Calculated properties

At the the study of adsorption in BEEF-vdW (on RPBE's structures) level, a (001)-oriented Al2AsCCo4 surface (space group P4mm) (slab: large) shows a BEEF-vdW ensemble spread in ΔE_ads(COOH) of 0.26 eV, a BEEF-vdW ensemble spread in ΔE_ads(HCOO) of 0.27 eV and a Bayesian error estimate σ for the difference in COOH and HCOO adsorption energies (BEEF-vdW) of 0.23 eV. According to the study of adsorption in BEEF-vdW (on RPBE's structures), the (102) surface of AuAs (space group P42/mmc) (slab: large) has a BEEF-vdW ensemble spread in ΔE_ads(COOH) of 0.20 eV, a BEEF-vdW ensemble spread in ΔE_ads(HCOO) of 0.24 eV and a Bayesian error estimate σ for the difference in COOH and HCOO adsorption energies (BEEF-vdW) of 0.23 eV.